First-principles data

According to LDA, a sheet of InS (two layers, turned 180°, S over In) has an E_vac − E_CBM of 5.1 eV.

At the WC level, a freestanding sheet of GeBrI shows a computed min. direct gap of 2.730 eV.

According to r2SCAN, HfTiTaNbN4 (space group P2) (2 + 2 superlattice) has an average distance from Nb to its 6 nearest neighbors of 2.245 Å and an average distance from Ta to its 6 nearest neighbors of 2.216 Å.

According to MACE-MPA-0 (machine-learned potential), TaZrCN (space group P4/mmm) has a volume of 12 Å3/atom.

Measurements on BaO2 (I4/mmm) find a formation enthalpy of -628 kJ/mol. According to SevenNet-0 (machine-learned potential), CaC2-type BaO2 has a formation energy of -1.9 eV atom⁻¹.

According to PBE+D3(BJ), a freestanding sheet of TaSTe (2L, θ = 180°, S atop S) has an electronic DOS in a window of about ±0.2 eV centered on the Fermi energy of 0.735 states/eV per atom and an interlayer binding energy of the bilayer of 0.615 J/m².

At the PET-OMat-S (machine-learned potential) level, zinc-blende GaSb shows a volume of 30 Å3/atom.

According to revPBE, BiAgBa (space group P6_3/mmc) has a computed E_gap of 0.0 eV.

At the LDA level, a freestanding sheet of ScSbTe3 (double layer, interlayer rotation 180°, Te at the Sb top site) (remark: doubtful) shows a VBM depth below vacuum of 3.5 eV.

According to AM05, NiCoTe4 (space group P-3m1) (SL with (m, n) = (1, 1)) has a volume of 22 Å3/atom.

At the LDA (VWN) level, a freestanding sheet of TiS2 (2L, θ = 180°, S atop S) shows an electronic DOS in a window of about ±0.2 eV centered on the Fermi energy of 0.160 states/eV per atom.

According to r2SCAN, a sheet of InSbSe2Te (two layers, parallel, Te over In) (remark: doubtful: the gap is so narrow that the bands may be crossed or inverted) has a computed min. direct gap of 0.607 eV.

At the RPBE level, Ge2SnSiO8 (space group P1) (2 + 2 superlattice) shows a hole conductivity effective mass (directional harmonic mean) of 3.810 m₀.

According to HSE06, a freestanding sheet of CrPI has a computed E_gap of 0.0 eV.

At the PBE+D3(BJ) level, AlPS2Se2 (space group P-4) shows a cell length a of 5.869 Å, a length of lattice vector c of 8.630 Å, a calculated density of 3.129 g cm⁻³, a ⟨dNN⟩ of 2.168 Å and an average distance from P to its 4 nearest neighbors of 2.163 Å.

According to PBEsol, MnCuKS2 (space group I-4m2) has a largest local magnetic moment (spin contribution) of 3.946 μ_B.